DFT results

an (010)-oriented 180° domain boundary in polar orthorhombic ZrO2, space group Pca2_1 (with the tetragonal pattern reversed and the polar layers in register, which is locally Pbca, strained across the polar axis by 0% along a and -1.5% along b) was studied in r2SCAN+rVV10, where its avg. Zr bond length, mid-domain equals 2.154 Å, its mean bond length d_av of Zr in the domain-wall layer equals 2.152 Å and its d_mean(Zr) at the domain-wall-motion transition state equals 2.142 Å.